H-occupied O vacancy in amorphous In-Zn oxide with In:Zn = 2:1, site mean by r²SCAN (remark: a learned potential made the glass; not checked against measurements) -> insertion energy per H into the vacancy from H2 gas, empty charge state 0, filled charge state +1, EF = CBM (negative means favourable) -0.85 eV, insertion energy per H into the vacancy from H2 gas, empty charge state +2, filled charge state +1, EF = CBM (negative means favourable) 0.28 eV
hydrogen-occupied oxygen vacancy (one H) in a-In-Ga-Zn-O, metal atomic ratio In:Ga:Zn = 3:2:1, site mean by HSE06 (relaxed in HSE06) (remark: a learned potential made the glass; not checked against measurements) -> insertion energy per H into the vacancy from H2 gas, empty charge state 0, filled charge state +1, EF = CBM (negative means favourable) -0.43 eV, insertion energy per H into the vacancy from H2 gas, empty charge state +2, filled charge state +1, EF = CBM (negative means favourable) -0.29 eV
hydrogen-occupied oxygen vacancy (one H) in a-In-Ga-Zn-O, metal atomic ratio In:Ga:Zn = 5:1:3, site mean by HISS (remark: a learned potential made the glass; not checked against measurements) -> insertion energy per H into the vacancy from H2 gas, empty charge state 0, filled charge state +1, EF = CBM (negative means favourable) -0.45 eV, insertion energy per H into the vacancy from H2 gas, empty charge state +2, filled charge state +1, EF = CBM (negative means favourable) -0.59 eV
two H trapped at one O vacancy in amorphous In–Ga–Zn–O with an In:Ga:Zn cation ratio of 10:1:1, site mean by HSE06 (remark: a learned potential made the glass; not checked against measurements) -> insertion energy per H into the vacancy from H2 gas, empty charge state 0, filled charge state 0, EF = CBM (negative means favourable) 0.25 eV, insertion energy per H into the vacancy from H2 gas, empty charge state +2, filled charge state 0, EF = CBM (negative means favourable) 0.50 eV
H_O (one H on an O site) in amorphous InGaZnO4, site mean by HSE06 (remark: a learned potential made the glass; not checked against measurements) -> insertion energy per H into the vacancy from H2 gas, empty charge state 0, filled charge state +1, EF = CBM (negative means favourable) -0.50 eV, insertion energy per H into the vacancy from H2 gas, empty charge state +2, filled charge state +1, EF = CBM (negative means favourable) -0.48 eV
hydrogen-occupied oxygen vacancy (one H) in a-In-Ga-Zn-O, metal atomic ratio In:Ga:Zn = 2:1:2, site mean by DD-PBE0 (remark: a learned potential made the glass; not checked against measurements) -> insertion energy per H into the vacancy from H2 gas, empty charge state 0, filled charge state +1, EF = CBM (negative means favourable) -0.21 eV, insertion energy per H into the vacancy from H2 gas, empty charge state +2, filled charge state +1, EF = CBM (negative means favourable) -0.95 eV
an O vacancy holding two H in amorphous In-Ga oxide (In:Ga = 2:1), mean over sites by DD-PBE0 (remark: a learned potential made the glass; not checked against measurements; only 4 of 8 sites gave a value) -> insertion energy per H into the vacancy from H2 gas, empty charge state 0, filled charge state 0, EF = CBM (negative means favourable) 0.13 eV, insertion energy per H into the vacancy from H2 gas, empty charge state +2, filled charge state 0, EF = CBM (negative means favourable) 0.21 eV
hydrogen-occupied oxygen vacancy (one H) in a-In-Ga-Zn-O, metal atomic ratio In:Ga:Zn = 1:1:4, site mean by DD-PBE0 (remark: a learned potential made the glass; not checked against measurements) -> insertion energy per H into the vacancy from H2 gas, empty charge state 0, filled charge state +1, EF = CBM (negative means favourable) 0.06 eV, insertion energy per H into the vacancy from H2 gas, empty charge state +2, filled charge state +1, EF = CBM (negative means favourable) -1.17 eV
two H trapped at one O vacancy in amorphous In–Zn–O with an In:Zn cation ratio of 1:2, site mean by DD-PBE0 (remark: a learned potential made the glass; not checked against measurements) -> insertion energy per H into the vacancy from H2 gas, empty charge state 0, filled charge state 0, EF = CBM (negative means favourable) 0.36 eV, insertion energy per H into the vacancy from H2 gas, empty charge state +2, filled charge state 0, EF = CBM (negative means favourable) -0.12 eV
two H trapped at one O vacancy in amorphous In–Ga–Zn–O with an In:Ga:Zn cation ratio of 1:4:1, site mean by HISS (remark: a learned potential made the glass; not checked against measurements) -> insertion energy per H into the vacancy from H2 gas, empty charge state 0, filled charge state 0, EF = CBM (negative means favourable) 0.04 eV, insertion energy per H into the vacancy from H2 gas, empty charge state +2, filled charge state 0, EF = CBM (negative means favourable) -0.57 eV
hydrogen-occupied oxygen vacancy (one H) in a-In-Ga-Zn-O, metal atomic ratio In:Ga:Zn = 2:1:1, site mean by HSE06 (remark: a learned potential made the glass; not checked against measurements) -> insertion energy per H into the vacancy from H2 gas, empty charge state 0, filled charge state +1, EF = CBM (negative means favourable) -0.45 eV, insertion energy per H into the vacancy from H2 gas, empty charge state +2, filled charge state +1, EF = CBM (negative means favourable) -0.45 eV
an O vacancy holding one H in amorphous In-Zn oxide (In:Zn = 1:3), mean over sites by HISS (remark: a learned potential made the glass; not checked against measurements) -> insertion energy per H into the vacancy from H2 gas, empty charge state 0, filled charge state +1, EF = CBM (negative means favourable) -0.50 eV, insertion energy per H into the vacancy from H2 gas, empty charge state +2, filled charge state +1, EF = CBM (negative means favourable) -0.78 eV
an O vacancy holding one H in amorphous In-Zn oxide (In:Zn = 1:1), mean over sites by HSE06 (remark: a learned potential made the glass; not checked against measurements) -> insertion energy per H into the vacancy from H2 gas, empty charge state 0, filled charge state +1, EF = CBM (negative means favourable) -0.59 eV, insertion energy per H into the vacancy from H2 gas, empty charge state +2, filled charge state +1, EF = CBM (negative means favourable) -0.30 eV
an O vacancy holding one H in amorphous In-Zn oxide (In:Zn = 1:5), mean over sites by HSE06 (relaxed in HSE06) (remark: a learned potential made the glass; not checked against measurements) -> insertion energy per H into the vacancy from H2 gas, empty charge state 0, filled charge state +1, EF = CBM (negative means favourable) -0.68 eV, insertion energy per H into the vacancy from H2 gas, empty charge state +2, filled charge state +1, EF = CBM (negative means favourable) -0.50 eV
two H trapped at one O vacancy in amorphous In–Ga–Zn–O with an In:Ga:Zn cation ratio of 5:1:6, site mean by r²SCAN (remark: a learned potential made the glass; not checked against measurements) -> insertion energy per H into the vacancy from H2 gas, empty charge state 0, filled charge state 0, EF = CBM (negative means favourable) 0.19 eV, insertion energy per H into the vacancy from H2 gas, empty charge state +2, filled charge state 0, EF = CBM (negative means favourable) 0.52 eV
two H trapped at one O vacancy in amorphous Ga–Zn–O with an Ga:Zn cation ratio of 1:5, site mean by DD-PBE0 (remark: a learned potential made the glass; not checked against measurements) -> insertion energy per H into the vacancy from H2 gas, empty charge state 0, filled charge state 0, EF = CBM (negative means favourable) -0.05 eV, insertion energy per H into the vacancy from H2 gas, empty charge state +2, filled charge state 0, EF = CBM (negative means favourable) -0.92 eV